First-principles data

## dissociation step *Ru(PF$_{2}$)$_{2}$(PF$_{3}$)$_{2}$ → *Ru(PF$_{2}$)$_{2}$(PF$_{3}$) + *PF$_{3}$ on the (0001) facet of Ru
RPBE//rev-vdW-DF2 results
energy barrier for the surface reaction from the adsorbed initial state: 0.82 eV

## the reaction BHCl2* → BCl2* + H* on Mo(111)
r2SCAN+rVV10//rev-vdW-DF2 results
remark: the same calculation in rev-vdW-DF2 missed its lab check; further bonds break past the saddle
energy barrier for the surface reaction from the adsorbed initial state: 0.69 eV
saddle-point energy with respect to the gaseous reactant: -2.09 eV